Computed values

According to ωB97M-V//ωB97X-D3(BJ), the C<sub>2</sub>F<sub>5</sub>⁻ + CHF<sub>2</sub> channel of dissociative attachment to CF<sub>3</sub>CF<sub>2</sub>CHF<sub>2</sub> in the gas phase (parent molecule: 1,1,1,2,2,3,3-heptafluoropropane) (remark: not checked against measurements) has a thermochemical threshold E<sub>th</sub>(0 K) of 2.00 eV.
According to r²SCAN-D4//ωB97X-D3(BJ), the gas-phase dissociative electron attachment e⁻ + GeH3(iPr) → GeH3 + iPr⁻ (remark: not checked against measurements) has a thermochemical threshold E<sub>th</sub>(0 K) of 3.14 eV.